When tetragonal LaMg<sub>2</sub>Zn<sub>2</sub> in I4/mmm is calculated with r²SCAN, the resistivity times mean free path, ρλ (along c) is 14.93 10⁻¹⁶ Ω m².
We ran r²SCAN on tetragonal Sc<sub>3</sub>Zn<sub>2</sub>Sn in P4/mmm and found that its resistivity times mean free path, ρλ (along c) is 37.98 10⁻¹⁶ Ω m².
When SrAg2Al3 in P6/mmm is calculated with r²SCAN, the resistivity times mean free path, ρλ (along c) is 16.48 10⁻¹⁶ Ω m².
When trigonal Ga<sub>2</sub>InN<sub>2</sub>As in P3m1 is calculated with r²SCAN, the resistivity times mean free path, ρλ (along c) is 126.3 10⁻¹⁶ Ω m².
When tetragonal V<sub>3</sub>Mo<sub>2</sub>Rh in P4/mmm is calculated with r²SCAN, the resistivity times mean free path, ρλ (along c) is 17.00 10⁻¹⁶ Ω m².
When Ti2WAl3 in R-3m is calculated with r²SCAN, the resistivity times mean free path, ρλ (along c) is 8.973 10⁻¹⁶ Ω m².
When tetragonal HfTi<sub>2</sub>Ga in P4/mmm is calculated with r²SCAN, the resistivity times mean free path, ρλ (along c) is 12.09 10⁻¹⁶ Ω m².
We ran r²SCAN on ScHf3Nb2 in P-62m (on the lattice of ScHf3Zr2) and found that its resistivity times mean free path, ρλ (along c) is 15.66 10⁻¹⁶ Ω m².
We ran r²SCAN on HfWGe2Si2 in P4mm (in the NbWGe2Si2 lattice) and found that its resistivity times mean free path, ρλ (along c) is 22.59 10⁻¹⁶ Ω m².
We ran r²SCAN on Cu2GaAl3 in P-4m2 and found that its resistivity times mean free path, ρλ (along c) is 9.852 10⁻¹⁶ Ω m².
When rhombohedral Ru<sub>2</sub>Rh in R32 is calculated with GGA-PBEsol, the resistivity times mean free path, ρλ (along c) is 5.814 10⁻¹⁶ Ω m².
When trigonal LaAu<sub>2</sub>ZnSi<sub>2</sub> in P-3m1 is calculated with r²SCAN, the resistivity times mean free path, ρλ (along c) is 16.36 10⁻¹⁶ Ω m².
We ran GGA-PBEsol on tetragonal WRh<sub>2</sub>Al in P4/mmm and found that its resistivity times mean free path, ρλ (along c) is 14.71 10⁻¹⁶ Ω m², its Poisson's ratio (Hill average) is 0.261, its longitudinal speed of sound in a polycrystal is 6.055 km/s, its transverse speed of sound in a polycrystal is 3.442 km/s and its elastic Debye temperature is 475.4 K.
When trigonal BaSrPd<sub>2</sub>As<sub>2</sub> in P-3m1 is calculated with r²SCAN, the resistivity times mean free path, ρλ (along c) is 75.67 10⁻¹⁶ Ω m².
We ran r²SCAN on tetragonal LaAg<sub>4</sub> in I4/mmm and found that its resistivity times mean free path, ρλ (along c) is 19.97 10⁻¹⁶ Ω m².
When rhombohedral MgLaAgAu in R3m is calculated with r²SCAN (remark: doubtful), the resistivity times mean free path, ρλ (along c) is 19.60 10⁻¹⁶ Ω m².
When Zr2N in P42/mnm (on the lattice of Ti2N) is calculated with GGA-PBEsol, the resistivity times mean free path, ρλ (along c) is 6.303 10⁻¹⁶ Ω m².
We ran GGA-PBEsol on Ta2Ge in I4/mcm (on the lattice of Hf2Ge) and found that its resistivity times mean free path, ρλ (along c) is 12.71 10⁻¹⁶ Ω m².
We ran r²SCAN on rhombohedral Ca<sub>2</sub>Cu<sub>3</sub>Sb in R-3m (in the unit cell of Ca<sub>2</sub>Pd<sub>3</sub>Sb) and found that its resistivity times mean free path, ρλ (along c) is 10.81 10⁻¹⁶ Ω m².
We ran GGA-PBEsol on TiRhSn in P63/mmc (on the lattice of TiRhGe) and found that its resistivity times mean free path, ρλ (along c) is 4.348 10⁻¹⁶ Ω m².
We ran r²SCAN on tetragonal AlLaRu<sub>2</sub>Ge<sub>2</sub> in P4mm and found that its resistivity times mean free path, ρλ (along c) is 12.96 10⁻¹⁶ Ω m².
When tetragonal TaAu in P4/nmm (SL with (m, n) = (2, 2)) is calculated with GGA-PBEsol, the resistivity times mean free path, ρλ (along c) is 18.50 10⁻¹⁶ Ω m².
We ran GGA-PBEsol on InSn2Te3 in P-3m1 and found that its resistivity times mean free path, ρλ (along c) is 21.28 10⁻¹⁶ Ω m².
We ran GGA-PBEsol on tetragonal Ca<sub>2</sub>NiAuN in P4/mmm and found that its resistivity times mean free path, ρλ (along c) is 13.69 10⁻¹⁶ Ω m², its Poisson's ratio (Hill average) is 0.273, its longitudinal speed of sound in a polycrystal is 4.715 km/s, its transverse speed of sound in a polycrystal is 2.636 km/s and its elastic Debye temperature is 336.8 K.